Calculated properties

Formula & Space group & Functional & Mean atomic volume [Å³/atom] \\
\hline
K$_{4}$LiSn$_{2}$N$_{3}$ (potassium lithium tin nitride) & P2$_{1}$2$_{1}$2$_{1}$ & DFT (r2SCAN) & 27.6 \\